Simulation summary

DFT-PBE predicts that Ba3I5Cl [C2/m] has a theoretical band gap Eg of 3.98 eV.